DFT results

## LaRhGe2 (Cmcm)
r2SCAN with the coupling to phonons results
r2SCAN electronic specific heat coefficient γ, including any spin-orbit correction: 6.43 mJ/(mol K²)